Calculated properties

Q: What does r²SCAN+rVV10 with HSE06 band edges give for the ZrS2 (0001)/CuGaS2 (101) heterojunction?
A: The valence band discontinuity ΔEv (positive if higher in ZrS2) is -0.75 eV and the conduction band discontinuity ΔEc (positive if higher in ZrS2) is -1.26 eV.

Q: What does r²SCAN+rVV10 with HSE06 band edges give for the CaTe (100)/LiO (10-12) heterojunction?
A: The valence band discontinuity ΔEv (positive if higher in CaTe) is 0.21 eV and the conduction band discontinuity ΔEc (positive if higher in CaTe) is -2.13 eV.